DFT-PBE gives Ca<sub>2</sub>Cr<sub>15</sub>Ga<sub>2</sub> in R-3m a largest spin moment on one atom of 0.000 μB. HSEsol predicts that Ce<sub>3</sub>InO in Pm-3m has a largest spin moment on one atom of 1.033 μB.